Simulation summary

[r2SCAN+rVV10] monoclinic TlBaScBr6 in P2_1, #4: volume = 32.2 Å3/atom
[r2SCAN+rVV10] trigonal NaGe2H2(OH) in P-3m1, #164: volume = 14.6 Å3/atom
[r2SCAN+rVV10] trigonal K2PdC6Sb2 in P-3m1, #164: volume = 18.3 Å3/atom
[r²SCAN] orthorhombic AgCa2YS4 in Cmmm, #65: volume = 22.4 Å3/atom